{"compound": "CaHAsO4", "space_group": "P2/c, no. 13", "method": "r2SCAN meta-GGA", "mean Bader effective charge Q_B of Ca [e]": 1.67, "mean Bader effective charge Q_B of H [e]": 0.64, "mean Bader effective charge Q_B of As [e]": 2.83, "mean Bader effective charge Q_B of O [e]": -1.29}
{"compound": "LaY4S5", "space_group": "Immm, no. 71", "method": "r2SCAN meta-GGA", "mean Bader effective charge Q_B of La [e]": 1.49, "mean Bader effective charge Q_B of Y [e]": 1.74, "mean Bader effective charge Q_B of S [e]": -1.69}
{"compound": "CrMnFe6", "space_group": "R-3m, no. 166", "method": "r2SCAN meta-GGA", "mean Bader effective charge Q_B of Cr [e]": 0.47, "mean Bader effective charge Q_B of Mn [e]": 0.29, "mean Bader effective charge Q_B of Fe [e]": -0.13}
{"compound": "K3IrBr6", "space_group": "P21/c, no. 14", "method": "r2SCAN+rVV10", "mean Bader effective charge Q_B of K [e]": 0.84, "mean Bader effective charge Q_B of Ir [e]": 0.74, "mean Bader effective charge Q_B of Br [e]": -0.55}